DFT results

formula & space group & system & theory & remark & result \\
\hline
Cu3 Ni1 & Pm-3m, no. 221 & point defect H_i & r2SCAN & - & binding energy of a single interstitial H atom 0.04 eV; relaxation volume of one H interstitial 2.6 Å3; change in total magnetization of the cell upon insertion of one H atom 0.00 μ_B \\
In3 Sc10 Te3 & P-62m, no. 189 & point defect H_i & r²SCAN+rVV10 & - & binding energy of a single interstitial H atom 0.73 eV; relaxation volume of one H interstitial -2.0 Å3; change in total magnetization of the cell upon insertion of one H atom 0.00 μ_B \\
Al2 Pd5 Y1 & I4/mmm, no. 139 & point defect H_i & r2SCAN & - & binding energy of a single interstitial H atom -0.24 eV; relaxation volume of one H interstitial 4.3 Å3; change in total magnetization of the cell upon insertion of one H atom 0.00 μ_B \\
ordered Hg0.75Cd0.25Te & P-43m, no. 215 & point defect H_i & r²SCAN+rVV10 & - & binding energy of a single interstitial H atom -1.35 eV; relaxation volume of one H interstitial 25.5 Å3; change in total magnetization of the cell upon insertion of one H atom 0.00 μ_B \\
N5 Sc4 Zr1 & Immm, no. 71 & point defect H_i & r2SCAN & - & binding energy of a single interstitial H atom -1.51 eV; relaxation volume of one H interstitial 2.9 Å3; change in total magnetization of the cell upon insertion of one H atom 0.00 μ_B \\
Pd2 Si2 Y1 & I4/mmm, no. 139 & point defect H_i & r2SCAN & - & binding energy of a single interstitial H atom -0.54 eV; relaxation volume of one H interstitial 2.3 Å3; change in total magnetization of the cell upon insertion of one H atom 0.00 μ_B \\
Co1 Ga5 U1 & P4/mmm, no. 123 & point defect H_i & r2SCAN & - & binding energy of a single interstitial H atom -0.36 eV; relaxation volume of one H interstitial 2.8 Å3; change in total magnetization of the cell upon insertion of one H atom 0.00 μ_B \\
Cd2 Hg1 Sr1 & Cmcm, no. 63 & point defect H_i & r2SCAN & - & binding energy of a single interstitial H atom -0.13 eV; relaxation volume of one H interstitial 8.8 Å3; change in total magnetization of the cell upon insertion of one H atom 0.00 μ_B \\
As1 Cu1 Si1 Zr1 & P4/nmm, no. 129 & point defect H_i & r2SCAN & - & binding energy of a single interstitial H atom -0.82 eV; relaxation volume of one H interstitial 4.0 Å3; change in total magnetization of the cell upon insertion of one H atom 0.00 μ_B \\
YZrN2 & R-3m & interstitial H & r2SCAN & - & binding energy of a single interstitial H atom -0.94 eV; relaxation volume of one H interstitial 3.3 Å3; change in total magnetization of the cell upon insertion of one H atom 0.00 μ_B \\
Ga1 Ni1 U1 & P-62m, no. 189 & point defect H_i & r2SCAN & - & binding energy of a single interstitial H atom -0.13 eV; relaxation volume of one H interstitial 3.2 Å3; change in total magnetization of the cell upon insertion of one H atom 0.04 μ_B \\
ordered Mg0.75Cd0.25Se & P-43m, no. 215 & point defect H_i & r²SCAN+rVV10 & - & binding energy of a single interstitial H atom -2.00 eV; relaxation volume of one H interstitial 1.8 Å3; change in total magnetization of the cell upon insertion of one H atom 1 μ_B \\
YRuO3 & Pnma & interstitial H & r2SCAN & - & binding energy of a single interstitial H atom -0.97 eV; relaxation volume of one H interstitial 2.9 Å3; change in total magnetization of the cell upon insertion of one H atom 1 μ_B \\
Ge2 Ni2 Pr1 & I4/mmm, no. 139 & point defect H_i & r2SCAN & 4f moments left out & binding energy of a single interstitial H atom -0.17 eV; relaxation volume of one H interstitial 2.8 Å3; change in total magnetization of the cell upon insertion of one H atom 0.00 μ_B \\
Ta1 W7 & P4/mmm, no. 123 & point defect H_i & r2SCAN & - & binding energy of a single interstitial H atom -0.60 eV; relaxation volume of one H interstitial 2.8 Å3; change in total magnetization of the cell upon insertion of one H atom 0.00 μ_B \\
Mg17 Ra2 & R-3m, no. 166 & point defect H_i & r2SCAN & - & binding energy of a single interstitial H atom 0.29 eV; relaxation volume of one H interstitial -0.3 Å3; change in total magnetization of the cell upon insertion of one H atom 0.00 μ_B \\
Ga4 Tb1 Ti2 & I4/mmm, no. 139 & point defect H_i & revTPSS & in a cell of 14 atoms & binding energy of a single interstitial H atom 0.24 eV; relaxation volume of one H interstitial 2.0 Å3 \\
C1 Mo2 & Pbcn, no. 60 & point defect H_i & r2SCAN & - & binding energy of a single interstitial H atom -0.19 eV; relaxation volume of one H interstitial 1.2 Å3; change in total magnetization of the cell upon insertion of one H atom 0.00 μ_B \\
Ga3 Rh1 & P42/mnm, no. 136 & point defect H_i & r2SCAN & - & binding energy of a single interstitial H atom -0.14 eV; relaxation volume of one H interstitial 0.8 Å3; change in total magnetization of the cell upon insertion of one H atom 0.00 μ_B \\
C1 N2 Ta6 & P-31m, no. 162 & point defect H_i & r2SCAN & - & binding energy of a single interstitial H atom -0.04 eV; relaxation volume of one H interstitial 0.7 Å3; change in total magnetization of the cell upon insertion of one H atom 0.00 μ_B \\
In1 Li2 Pt1 & F-43m, no. 216 & point defect H_i & r2SCAN & - & binding energy of a single interstitial H atom -0.25 eV; relaxation volume of one H interstitial 2.9 Å3; change in total magnetization of the cell upon insertion of one H atom 0.00 μ_B \\
Ni7 Pd1 Si8 & P-1, no. 2 & point defect H_i & PBEsol & - & binding energy of a single interstitial H atom -0.79 eV; relaxation volume of one H interstitial 3.1 Å3; change in total magnetization of the cell upon insertion of one H atom 0.00 μ_B \\
Mg1 Pd7 Si2 & I4/mmm, no. 139 & point defect H_i & r2SCAN & - & binding energy of a single interstitial H atom -0.07 eV; relaxation volume of one H interstitial 2.4 Å3; change in total magnetization of the cell upon insertion of one H atom 0.00 μ_B \\
C3 Hf2 Ta1 & Pnma, no. 62 & point defect H_i & r2SCAN & - & binding energy of a single interstitial H atom -1.39 eV; relaxation volume of one H interstitial 2.6 Å3; change in total magnetization of the cell upon insertion of one H atom 0.00 μ_B \\
Ta4BTe8 & Pbam & interstitial H & r²SCAN+rVV10 & - & binding energy of a single interstitial H atom -0.26 eV; relaxation volume of one H interstitial -0.4 Å3; change in total magnetization of the cell upon insertion of one H atom 0.00 μ_B \\
ZrTa2C & Cmmm & interstitial H & r2SCAN & - & binding energy of a single interstitial H atom 0.87 eV; relaxation volume of one H interstitial 0.8 Å3; change in total magnetization of the cell upon insertion of one H atom 0.00 μ_B \\
O1 Zr3 & R32, no. 155 & point defect H_i & r2SCAN & - & binding energy of a single interstitial H atom 0.58 eV; relaxation volume of one H interstitial 0.5 Å3; change in total magnetization of the cell upon insertion of one H atom 0.00 μ_B \\
Pd1 Sn1 Tm1 & P-62m, no. 189 & point defect H_i & r2SCAN & 4f moments left out & binding energy of a single interstitial H atom 0.60 eV; relaxation volume of one H interstitial 1.8 Å3; change in total magnetization of the cell upon insertion of one H atom 0.00 μ_B \\
Co1 P3 & Im-3, no. 204 & point defect H_i & r2SCAN & - & binding energy of a single interstitial H atom -1.00 eV; relaxation volume of one H interstitial 3.6 Å3; change in total magnetization of the cell upon insertion of one H atom 0.99 μ_B \\
N4 Sc1 Zr3 & Pm-3m, no. 221 & point defect H_i & r2SCAN & - & binding energy of a single interstitial H atom -1.50 eV; relaxation volume of one H interstitial 3.0 Å3; change in total magnetization of the cell upon insertion of one H atom 0.00 μ_B \\
ordered In0.875Al0.125P & F-43m, no. 216 & point defect H_i & r²SCAN+rVV10 & - & binding energy of a single interstitial H atom -1.67 eV; relaxation volume of one H interstitial 7.2 Å3; change in total magnetization of the cell upon insertion of one H atom 1 μ_B \\
Bi1 La2 Te1 & I41/amd, no. 141 & point defect H_i & r²SCAN+rVV10 & - & binding energy of a single interstitial H atom -0.10 eV; relaxation volume of one H interstitial 2.8 Å3; change in total magnetization of the cell upon insertion of one H atom 0.00 μ_B \\